Simulation summary

Within PET-OMat-S+D3(BJ) (machine-learned potential), BeMg3Se2Te2 [Pmm2] is found to have a bulk modulus B of 48 GPa.
Within HSE06 hybrid DFT, dolomite-type BaB2SnO6 is found to have a calculated energy band gap of 5.72 eV.